Calculated properties

We ran dielectric-dependent PBE0 on amorphous B0.5Si0.5O0.39N0.91 on GaN (remark: a learned potential made the glass) and found that its calculated insulator band gap is 6.220 eV. When amorphous B2Hf2O7 on 4H-SiC is calculated with dielectric-dependent PBE0 (remark: a learned potential made the glass), the calculated insulator band gap is 7.322 eV. When the amorphous Mg<sub>0.5</sub>Y<sub>0.5</sub>O<sub>0.91</sub>N<sub>0.23</sub>/1L WS<sub>2</sub> interface is calculated with dielectric-dependent PBE0 (remark: a learned potential made the glass; this method failed its lab check), the calculated insulator band gap is 3.957 eV. We ran dielectric-dependent PBE0 on amorphous Y0.6Dy0.4O1.29N0.14 on GaN (remark: a learned potential made the glass; 4f levels left out) and found that its calculated insulator band gap is 4.084 eV. We ran dielectric-dependent PBE0 on amorphous Ti0.8La0.2O1.38N0.35 on 4H-SiC (remark: a learned potential made the glass) and found that its calculated insulator band gap is 3.558 eV. When the amorphous Tm<sub>0.9</sub>Zn<sub>0.1</sub>O<sub>1.45</sub>/Ge interface is calculated with dielectric-dependent PBE0 (remark: a learned potential made the glass; this method failed its lab check; 4f levels left out), the calculated insulator band gap is 5.379 eV. When the amorphous MgO<sub>0.61</sub>N<sub>0.26</sub>/Si interface is calculated with dielectric-dependent PBE0 (remark: a learned potential made the glass; this method failed its lab check), the calculated insulator band gap is 3.254 eV. When amorphous Sc0.8Ti0.2O1.6 on InP is calculated with dielectric-dependent PBE0 (remark: a learned potential made the glass; this method failed its lab check), the calculated insulator band gap is 5.537 eV. When the amorphous Al<sub>0.6</sub>Ba<sub>0.4</sub>O<sub>1.3</sub>/Si interface is calculated with dielectric-dependent PBE0 (remark: a learned potential made the glass; this method failed its lab check), the calculated insulator band gap is 6.029 eV. We ran dielectric-dependent PBE0 on the amorphous Mg<sub>0.9</sub>B<sub>0.1</sub>O<sub>1.05</sub>/GaN interface (remark: a learned potential made the glass) and found that its calculated insulator band gap is 6.070 eV. When amorphous Nb0.6Hf0.4O1.4N0.6 on GaN is calculated with dielectric-dependent PBE0 (remark: a learned potential made the glass), the calculated insulator band gap is 3.409 eV. When the amorphous Ti<sub>0.7</sub>Y<sub>0.3</sub>O<sub>1.85</sub>/GaN interface is calculated with dielectric-dependent PBE0 (remark: a learned potential made the glass), the calculated insulator band gap is 4.904 eV.